DFT results

When KNaPb2Br6 (R3) (+2.4% uniaxial strain along [1-100]) is calculated with BEEF-vdW, the E$_{strained}$ − E$_{unstrained}$ is 0.868 meV atom⁻¹ and the uniaxial normal stress (compression negative) is 0.300 GPa.
When monoclinic ZrIn$_2$F$_6$ (C2/m) (+1% [100] uniaxial strain) is calculated with PET-MAD-S 1.6 (machine-learned potential), the E$_{strained}$ − E$_{unstrained}$ is 0.212 meV atom⁻¹ and the uniaxial normal stress (compression negative) is 0.339 GPa.